Computed values

r2SCAN gives zinc-blende AlSb (temperature: 900, carriers: electrons, doping: 19) a Fröhlich scattering rate for electrons in the pristine material at 900 K of 37.7 per ps, an electron DP constant of 2.3 eV, a high-frequency dielectric constant used as input to AMSET of 10.2, a static dielectric constant used in AMSET of 11.5, an effective energy of the polar optical phonons of 41 meV and a longitudinal modulus CL as entered in AMSET of 99 GPa.

r2SCAN gives CuAlTe2 (I-42d) (temperature: 900, carriers: electrons, doping: 19) a Fröhlich scattering rate for electrons in the pristine material at 900 K of 69.1 per ps, an electron DP constant of 5.4 eV, a high-frequency dielectric constant used as input to AMSET of 8.6, a static dielectric constant used in AMSET of 10.1, an effective energy of the polar optical phonons of 35 meV and a longitudinal modulus CL as entered in AMSET of 92 GPa.

AMSET without the carriers' screening of phonons (r2SCAN's bands fitted to HSE06's, with spin-orbit coupling) predicts that Zn₅Te₄S (I4̄) (temperature: 900, bands: hse06, carriers: electrons, doping: 19) has a Fröhlich scattering rate for electrons in the pristine material at 900 K of 84.8 per ps and an n-type Seebeck coefficient S (10¹⁹ cm⁻³, 900 K, AMSET) of -193 μV K⁻¹.

r2SCAN gives Zn₃BeTe₄ (P4̄3m) (temperature: 900, carriers: electrons, doping: 19) a Fröhlich scattering rate for electrons in the pristine material at 900 K of 116.4 per ps, an electron DP constant of 3.7 eV and a high-frequency dielectric constant used as input to AMSET of 7.6.